First-principles data

When a (110)-oriented Y₃Ru₂Au surface (space group P4/mmm, tetragonal) (12.0 Å thin film) is calculated with r2SCAN+D3(BJ)+SOC, the surface formation energy is 1.78 J/m².
When a (100)-oriented VSnO₄ surface (space group I4₁md, tetragonal) (9.8 Å thin film) is calculated with HSE03, the mean density of states in a window of roughly ±0.2 eV centred on EF is 0.123 states/eV per atom, the electron spin polarization in an energy window around EF is 100 % and the max. atomic spin moment ms is 1.565 μ_B.
We ran DFT-HSE06 on a (101̄0)-oriented WRh₅ surface (space group P6̄2m, hexagonal) (8.1 Å thin film) and found that its E_vac − EF is 4.24 eV.
When the (11-20) surface of HfNiP (space group P63/mmc) (5.5 Å film) is calculated with PBEsol+DMFT, the calculated bandgap energy is 0.00 eV.
We ran DFT-r2SCAN on neutral antisite Si on the Ni sublattice (Si_Ni) in SrNi₂Si₂ (space group I4/mmm, tetragonal) (25-atom simulation cell, with respect to the elemental phases) and found that its formation energy E_f is 0.69 eV.
When Ga substituting for Si (Ga_Si) in Cs₂SiH₆ (space group Fm3̄m, cubic) (sublattice concentration 1/8) is calculated with WC (remark: doubtful: it includes the strain energy of another functional's geometry), the energy of substitution is 2.60 eV.
When Be substituting for Mg (Be_Mg) in AlB2-type MgB₂ (sublattice concentration 1/24) is calculated with DFT-HSE06, the mean density of states in a window of roughly ±0.4 eV centred on EF is 0.170 states/eV per atom.
We ran HISS on a neutral Ga vacancy in LaHfAu2Ga2 (space group Amm2) (24-atom cell) (remark: doubtful: the average over energy may be far from the value at the Fermi level itself, and can even change the other way) and found that its mean density of states in a window of roughly ±0.4 eV centred on EF is 0.454 states/eV per atom.
When a (110)-oriented ScHf₄Zn₅ surface (space group P4/mmm, tetragonal) (6.9 Å thin film) is calculated with DFT-r2SCAN, the surface formation energy is 1.81 J/m².
We ran rVV10 on ScTeSe₄ (space group C2/m, monoclinic) and found that its formation energy per atom is -0.60 eV/atom.
We ran SevenNet-0+D3(BJ) (machine-learned potential) on S substituting for Br (S_Br) in BeCu₂Br₄ (space group I4̄2m, tetragonal) (sublattice concentration 1/20) and found that its energy of substitution is 0.57 eV.
When a neutral Pd vacancy defect (Vac_Pd) (site 3 of 4) in Mg₂MoPd₉ (space group P4/mmm, tetragonal) (supercell size: 48 atoms) is calculated with DFT-HSE06, the mean density of states in a window of roughly ±0.4 eV centred on EF is 0.460 states/eV per atom.
We ran HSE12 on the (11-20) surface of RbKZn2P2 (space group P-3m1) (4.0 Å film) and found that its IP is 3.64 eV.
When a (100)-oriented NaAg₂Cl₃ surface (space group I4/mmm, tetragonal) (7.8 Å thin film) is calculated with HISS, the calculated bandgap energy is 3.86 eV.
When a neutral Fr vacancy in FrK2NbO4 (space group I-42m) (32-atom cell) is calculated with DFT-r2SCAN, the calculated widest band gap in the vicinity of the Fermi level is 4.355 eV and the calculated gap between the highest occupied and lowest unoccupied levels is 0.000 eV.
We ran DFT-r2SCAN on Mo substituting for Co (Mo_Co) in CoNiSi (space group Pnma, orthorhombic) (with 25% molybdenum) and found that its lattice parameter a is 5.501 Å, its lattice constant b is 3.627 Å, its lattice parameter c is 6.893 Å, its ⟨d⟩ from the doped site to its 13 NNs is 2.666 Å and its relative change in mean atomic volume is 9.513 %.
When a (101̄0)-oriented CuBiS₂ surface (space group R3̄m, rhombohedral) (10.8 Å thin film) is calculated with DFT-r2SCAN, the E_vac − EF is 5.40 eV.
When a (010)-oriented ordered AgTe₁.₅S₀.₅ surface (space group Cc, monoclinic) (6.0 Å thin film) is calculated with DFT-PBEsol, the mean nearest-neighbor separation is 2.582 Å, the film thickness measured between the outermost atomic centers is 3.993 Å and the minimum distance between any two atoms is 2.444 Å.
When Zr substituting for Bi in a sheet of Bi2Sb2S3Te3 (1 in 4) is calculated with DFT-r2SCAN, the energy of substitution is -2.70 eV.
When Br substituting for Se (Br_Se) (site 3 of 3) in Cd₂Hg₃Se₃Te₂ (space group Cm, monoclinic) (sublattice concentration 1/9) is calculated with DFT-r2SCAN (remark: doubtful), the energy of substitution is -0.33 eV.
We ran PET-OMat-S (machine-learned potential) on a neutral Al vacancy in Ag5Al (space group P4/mmm) (24-atom cell, Ag-rich) and found that its formation energy E_f is 0.41 eV.
When the (010) surface of AgInZrTe3 (space group P21/m) (4.1 Å film) is calculated with mBEEF, the calculated bandgap energy is 1.22 eV.
We ran DFT-PBEsol on C substituting for O (C_O) (site 4 of 4) in andalusite (Al₂SiO₅) (sublattice concentration 1/20) and found that its energy of substitution is 8.97 eV.
We ran DFT-HSE06 on a (110)-oriented NbAu₄Ag surface (space group P4/mmm, tetragonal) (6.1 Å thin film) and found that its calculated bandgap energy is 0.00 eV.
When a neutral native B interstitial (Bᵢ) in Ga₄BAs₅ (space group I4̄, tetragonal) (40-atom simulation cell, with respect to the elemental phases) is calculated with AM05 (remark: doubtful: it includes the strain energy of another functional's geometry), the formation energy E_f is 3.71 eV.
We ran WC+SOC on a (100) slab of Ti₃GaAl₂ (~8 Å slab cut parallel to the {112} planes of the tetragonal parent structure) and found that its mean density of states in a window of roughly ±0.2 eV centred on EF is 1.226 states/eV per atom.
When Fe₂Al (space group I4/mmm, tetragonal) is calculated with DFT-PBEsol (remark: doubtful: it relaxed to a cell whose proportions differ from the given one's by over 8%), the calculated bandgap energy is 0.00 eV.
We ran HISS on a neutral W vacancy defect (Vac_W) (site 3 of 3) in W₇Mo₅ (space group Cmmm, orthorhombic) (supercell size: 24 atoms) and found that its mean density of states in a window of roughly ±0.4 eV centred on EF is 0.412 states/eV per atom.
When the (001) surface of Ca2BN2F (space group Pnma) (5.0 Å film) is calculated with DFT-PBEsol, the surface formation energy is 1.20 J/m².
We ran DFT-PBEsol on a 2D slab of AgSeO₃ and found that its lattice parameter a is 3.473 Å, its lattice constant b is 5.410 Å and its thickness d from the bottommost to the topmost atom is 4.893 Å.
We ran DFT-HSE06 on a neutral Se-on-Ga antisite in YGaSe2 (space group R-3m) (28-atom cell) and found that its calculated widest band gap in the vicinity of the Fermi level is 0.646 eV, its calculated gap between the highest occupied and lowest unoccupied levels is 0.163 eV, its net spin magnetisation per cell is 3 μ_B and its max. atomic spin moment ms is 1.327 μ_B.
As measured, Ti (phase not stated) has a mean surface energy of 1.69 J/m² (at melting point). When the (10-11) surface of Ti (space group P6/mmm) (11.4 Å film) is calculated with DFT (LDA) (remark: doubtful: it includes the strain energy of another functional's geometry), the surface formation energy is 2.33 J/m².